Calculated properties

crystal, case, theory, remark, "Hf 4f7/2 binding energy (referenced to the vacuum level of the adsorbate-free surface, calibrated to one measured line) [eV]"
"fluorinated monoclinic HfO2(001), with 7.6 bridging F per nm²", "surface Hf atom (bonded to 4 O and 2 F, and to Cl of the adsorbate; 1.0 Å below the adsorbate-free surface's top heavy atom) beside intact adsorbed SiMe3Cl, coverage 0.95 per nm²", PBEsol ΔSCF on r2SCAN+rVV10 geometries, "its lab check passed, but had no case like this; one of several forms of this termination; the surface is metastable, as it has a lower form; its calibration, in a metal, may not carry over; at best metastable, as a reacted form is lower; less sure for a transition metal in a compound", 22.25